Computed values

Task: estimate the HISS result for a near-interface Ge DB (three Ge back bonds) with extra Cl in HfO2/Ge(001) (0.6 Å into the Ge from interface 2, the lower (001) face of Ge against HfO2) (remark: one site in one model; shallow levels aren't counted; a lower structure may be missing; the passivant also bonds to other atoms; includes a wider rearrangement of the stack).
Answer: equilibrium charge state for any Fermi level position in the Ge gap 0.00 e

Task: estimate the DFT (r2SCAN) result for a regular Ge-Ge bond near the interface of GeO2 on Ge(001) (1.1 Å into the Ge from interface 1, at a site bonded to 3 Ge + 1 O) (remark: one site in one model; shallow levels aren't counted).
Answer: equilibrium charge state for any Fermi level position in the Ge gap 0.00 e

Task: estimate the DFT (r2SCAN) result for a Ge dangling bond (backed by two Ge and one O) with added H near the interface of Al2O3 on Ge(001) (0.2 Å into the Ge from interface 2, the lower (001) face of Ge against Al2O3) (remark: one site in one model; shallow levels aren't counted; a lower structure may be missing).
Answer: equilibrium charge state for any Fermi level position in the Ge gap 0.00 e